Simulation summary

## low-density non-crystalline InGaZnO4 (mass density 5.53 g/cm³), O atom (bonded to 1 In, 1 Ga and 2 Zn; 2.58 Å from the defect) at an O vacancy holding one H (charge +1; as H on metal; the missing O was bonded to 3 In and 1 Zn; nearest metals In at 1.8 Å, In at 2.5 Å, In at 2.8 Å, In at 2.9 Å and Zn at 3.0 Å)
r2SCAN results
remark: such values missed their lab check; a learned potential made the glass
¹⁷O quadrupole coupling constant (C_Q): 4.04 MHz
quadrupolar asymmetry: 0.55